Simulation summary

At the DFT-r2SCAN level, an O vacancy (charge +1; the missing O was bonded to 1 In and 3 Zn; nearest metals Zn at 2.0 Å, In at 2.1 Å, Zn at 2.2 Å, Zn at 2.5 Å and Zn at 3.4 Å) in InGaZnO4 with an amorphous structure (remark: not checked against measurements; a learned potential made the glass; it may ionize in a larger cell; this form is never the stable one in HSE06) shows a root-mean-square width of the entire electron spin resonance spectrum arising from indium, gallium and hydrogen hyperfine interactions of 287.5 mT, a standard deviation of the full EPR spectrum due to In, Ga and H hyperfine splittings excluding the largest-contributing nucleus of 26.2 mT and a normalized participation ratio of the spin density (~170-atom cell) of 0.066.